Computed values

[r²SCAN+rVV10] ordered Mg0.75Cd0.25B4 (space group Pm): formation energy = -0.1 eV/atom
[r2SCAN] Al2CS (space group Pm): net magnetic moment = 0.0 μB/atom
[r2SCAN] Ti13Sn8N7 (space group R-3m): density = 6.65 g/cm³, energy above competing phases = 49 meV/atom, states at Fermi level = 0.69 per eV per atom
[r²SCAN+rVV10] CsMgBi (space group Pnma): energy of the cheapest swap of two unlike atoms = 1.76 eV
[r2SCAN] Na2PoO4 (space group Pbcn): volume = 14 Å³/atom
[r2SCAN] zinc disulfide (ZnS2) (space group Pa-3): density = 4.09 g/cm³, energy above competing phases = 145 meV/atom, cohesive energy = 2.97 eV/atom
[r2SCAN] ordered MgIn0.25Ga1.75Te4 (111) (space group P-4): surface energy = 0.4 J/m2
[r²SCAN, with faces that a learned potential relaxed and DFT didn't] Mn4Ni9Hg6 (space group P4/m): formation energy of a 5 nm particle, from slabs that a learned potential relaxed and DFT didn't = 0.180 eV per atom
[r2SCAN] ordered Mg0.2Cd0.8O (space group C2/m): net magnetic moment = 0.0 μB/atom
[r2SCAN] CsZr3N4 (space group R-3m): density = 6.52 g/cm³, energy above competing phases = 50 meV/atom, cohesive energy = 6.14 eV/atom, states at Fermi level = 0.20 per eV per atom
[r²SCAN+rVV10] CsNbO3 (space group P4mm): shear modulus = 33 GPa, Young's modulus = 86 GPa
[r2SCAN] MgTiMoO6 (space group P312): density = 4.47 g/cm³, cohesive energy = 5.90 eV/atom
[HSEsol] Lu15AgBi16O48 (space group P1): volume = 15 Å³/atom
[r²SCAN+rVV10] CsLa2PS2 (space group P-3m1): formation energy = -2.1 eV/atom
[r2SCAN] GdGa18B5N24 (space group P1): bulk modulus = 196 GPa
[r2SCAN] LaRh6GeAs3 (space group P-6m2): volume = 16 Å³/atom
[r2SCAN] Ca6Sc4Mg19 (space group F-43m), hydrogen in an interstitial position: binding energy of one added H atom = 0.98 eV, volume that one added H atom takes up = 0.8 Å³, change of the cell's net moment with one H atom added = 1.89 μB
[r2SCAN] TbCrSi (11-20) (space group P-62m): surface energy = 1.6 J/m2
[r2SCAN] BiGaO3 (space group Ia-3): bulk modulus = 122 GPa
[r2SCAN] HoScB4 (space group P6/mmm), (10-13) surface: surface energy = 2.5 J/m2
[r2SCAN] Pd5Be4P (space group Cmmm): density = 8.08 g/cm³, energy above competing phases = 81 meV/atom, cohesive energy = 4.39 eV/atom, states at Fermi level = 0.29 per eV per atom
[r2SCAN] PtAlO4 (010) (space group Cmmm): work function = 7.3 eV
[r2SCAN] ZnGa11N12H (space group P31m), treated as non-magnetic: volume = 11 Å³/atom
[r²SCAN+rVV10] C4S6 (space group P21/c): net magnetic moment = 0.0 μB/atom